First-principles data

Calculations on Sr₅Mn₅O₁₃ (P4/m) with GGA-PBEsol (remark: not the ground state) yield a net magnetic moment μ of 0.83 μ_B/atom.